Simulation summary

Formula & System & Functional & Remark & Change in adsorption energy from the clean surface (positive if weaker) [eV] \\
\hline
Mo(CH2CHCH2)Cp(CO)2 adsorbed on Mo(110) precovered with 9.1 CO per nm² & slab cell with a surface area of 1.75 nm² & RPBE//rev-vdW-DF2 & the same calculation in rev-vdW-DF2 missed its lab check on clean surfaces; it may split as it lands & 3.60 \\
IrCp(CO)2 adsorbed on Ir(211) precovered with 5.5 H per nm² & slab cell with a surface area of 1.82 nm² & r2SCAN+rVV10//rev-vdW-DF2 & the same calculation in rev-vdW-DF2 missed its lab check on clean surfaces; an adsorbate's ring lies on the surface, and has nearly left its metal; a pose with a barely broken bond is lower; an adsorbed state may be short-lived; it may split as it lands & 1.27 \\
Cu(P(CH3)3)Cp adsorbed on Al-terminated θ-CuAl2(001) precovered with 6.6 CH3 per nm² & slab cell with a surface area of 1.83 nm² & optB88-vdW//rev-vdW-DF2 & the same calculation in rev-vdW-DF2 missed its lab check on clean surfaces; it binds differently on the clean surface & 1.05 \\
H adatom on Rh(111) precovered with 1.9 hexafluoroacetylacetonate per nm² & 1.57 nm² cell, hfac: hexafluoroacetylacetonate & r2SCAN+rVV10//rev-vdW-DF2 & the same calculation in rev-vdW-DF2 missed its lab check on clean surfaces; the slab's lower magnetic state isn't used; the clean surface's cell may differ in width & 0.08 \\
Ru(CO)$_5$ on the (0001) surface of ruthenium precovered with 7.5 hydrogen atoms per nm² & slab cell with a surface area of 1.59 nm² & rev-vdW-DF2 & this method missed its lab check on clean surfaces; a ligand is bound by another atom than usual; it may split as it lands; an adsorbed state may be short-lived & 0.21 \\